First-principles data

crystal  space group  theory  remark  result
Cr4OF11  P2, No. 3  r2SCAN+U and HSE06  signs depend on the cell's orientation  piezo constant e14 0.01 C/m²; piezo constant e16 -0.09 C/m²; piezo constant e21 -0.02 C/m²; piezo constant e22 -0.04 C/m²; piezo constant e23 -0.03 C/m²; piezo constant e25 0.01 C/m²
AlCaSiN3  P21, No. 4  r2SCAN  signs depend on the cell's orientation  piezo constant e34 0.58 C/m²; piezo constant e36 0.07 C/m²